## tetragonal GdMgAu2 (space group I4/mmm, #139)
r2SCAN+rVV10 results
density: 11.54 g/cm³
cohesive energy: 4.14 eV/atom
states at Fermi level: 0.519 per eV per atom

## orthorhombic Ta4B3C (space group Cmcm, #63)
DFT-PBE results
formation energy: -0.73 eV per atom

## cubic Ba2TiMoO6 (space group Fm-3m, #225)
DFT-r2SCAN results
volume: 13.0 Å³ per atom

## monoclinic Lu2SnBr8 (space group P2, #3)
optB86b-vdW results
formation energy: -1.52 eV per atom

## ZrPtSb (space group F-43m)
DFT-PBE results
volume: 22.5 Å³ per atom

## orthorhombic WNBr3 (space group Pmc21, #26)
PBEsol, on the structure from r2SCAN+rVV10 results
electronic permittivity in PBEsol: 6.31

## ScCoSn (space group P63mc)
DFT-r2SCAN results
spin polarisation of a current along its best direction: 0.0 %
largest altermagnetic splitting: 0.00 eV
mean altermagnetic splitting: 0.000 eV
lead of the best altermagnetic order over the best other: -107.3 meV per magnetic atom

## tetragonal RbCaBi (space group P4/nmm, #129)
DFT-HSE06 results
calculated band gap: 1.41 eV

## hexagonal potassium ruthenate (space group P-62m, #189)
DFT-r2SCAN results
density: 3.69 g/cm³
energy above competing phases: 36 meV/atom
cohesive energy: 4.24 eV/atom

## W4Co11Al5 (space group I4/m)
DFT-r2SCAN results
largest atomic moment: 1.90 μB
magnetisation: 0.66 T
size of the spin polarisation at Fermi level: 100 %
lead of parallel spins over the best other order: 60 meV per magnetic atom

## orthorhombic LaCo2 (space group Cmcm, #63)
DFT-PBE results
magnetic moment: 0.00 μB per atom

## rhombohedral AlHTe (space group R-3, #148)
DFT-HSE06 results
calculated band gap: 3.63 eV

## Ba2PmBiO6 (space group C2/m)
DFT-r2SCAN results
remark: 4f moments left out
magnetic moment: 0.00 μB per atom

## orthorhombic NaCaReC2 (space group Pnma, #62)
DFT-r2SCAN results
volume: 18.4 Å³ per atom

## triclinic Sr2Fe5O10 (space group P1, #1)
DFT-r2SCAN results
formation energy: -2.00 eV per atom

## trigonal hafnium oxide (space group P-3m1, #164)
r2SCAN+rVV10 results
density: 8.51 g/cm³
cohesive energy: 7.67 eV/atom
lab value: HfO2 (monoclinic, P21/c): cohesive energy = 7.6959 eV per atom (0 K); HfO2 (phase not stated): density = 10.2 g/cm³